## gaseous TiF4(AsH3)⁻, doublet, anion of: (arsine)tetrafluorotitanium
ωB97X-D3(BJ) results
Hirshfeld spin population on the arsine ligand: 0.00

## gaseous NiCl2(AsH3)⁻, doublet, anion of: (arsine)dichloronickel
ωB97X-D3(BJ) results
Hirshfeld spin population on the arsine ligand: 0.03